Simulation summary

Formula, Space group, System, Functional, Remark, Result
AgPS, Pnma, holes, HSE06 with spin–orbit coupling, -, Seebeck coefficient at 300 K (doping 1e+18 per cm³) 421 μV/K; Seebeck coefficient at 300 K (doping 1e+19 per cm³) 230 μV/K; Seebeck coefficient at 300 K (doping 1e+20 per cm³) 82 μV/K; Seebeck coefficient at 300 K (doping 1e+21 per cm³) 27 μV/K
orthorhombic magnesium germanium nitride, Pna21, negative charge carriers (e⁻), HSE06 with spin–orbit coupling, -, Seebeck coefficient at 300 K (doping 1e+18 per cm³) -323 μV/K; Seebeck coefficient at 300 K (doping 1e+19 per cm³) -143 μV/K; Seebeck coefficient at 300 K (doping 1e+20 per cm³) -38 μV/K
hexagonal dysprosium copper germanide (DyCuGe), P63mc, hole carriers, r2SCAN with spin–orbit coupling, "The undoped crystal's own electrons and holes change the coefficient by 10 μV/K or more up to 10²¹ per cm³ at 300 K, up to 10²¹ at 600 K and up to 10²¹ at 900 K, and the second set's often at heavier doping and lower temperature too. Those values, of which some even have their sign reversed, hang on the overlap, and on giving electrons and holes the same relaxation time. r2SCAN can close a real gap. In the DFT code and without spin-orbit coupling, HSE06 gives these bands no gap", Seebeck coefficient at 300 K (doping 1e+18 per cm³) -17 μV/K; Seebeck coefficient at 300 K (doping 1e+19 per cm³) -17 μV/K; Seebeck coefficient at 300 K (doping 1e+20 per cm³) -17 μV/K; Seebeck coefficient at 300 K (doping 1e+21 per cm³) 5 μV/K
tetragonal Mg3PN, P4/mbm, hole carriers, HSE06 with spin–orbit coupling, -, Seebeck coefficient at 300 K (doping 1e+18 per cm³) 477 μV/K; Seebeck coefficient at 300 K (doping 1e+19 per cm³) 285 μV/K; Seebeck coefficient at 300 K (doping 1e+20 per cm³) 119 μV/K; Seebeck coefficient at 300 K (doping 1e+21 per cm³) 37 μV/K